Computed values

## loss of one Cl atom from adsorbed SiClI₃ to the surface, forming SiI₃* and Cl*, on Si-terminated Mo₅Si₃(110)
optB88-vdW//rev-vdW-DF2 results
remark: the same calculation in rev-vdW-DF2 missed its lab check
activation energy (Ea) relative to the adsorbed reactant state: 0.59 eV
transition-state energy referenced to the vapor-phase reactant: -1.89 eV

## Ti₅Si₃ (pentatitanium trisilicide) (P6₃/mcm, #193), vacancy-mediated Ge diffusion, initial Ge substitution on the Ti sublattice with an Ti vacancy, most stable pair places Ge on a Si site, chemical-potential bounds set by the pure elements or zero vacancy formation energy, no other compounds considered
r²SCAN results
remark: this method missed its lab check; an upper bound; diffusion in real samples may be far faster
diffusion activation energy at the equilibrium vacancy concentration under Ti-rich conditions: 4.97 eV
diffusion activation energy at the equilibrium vacancy concentration under Si-rich conditions: 3.67 eV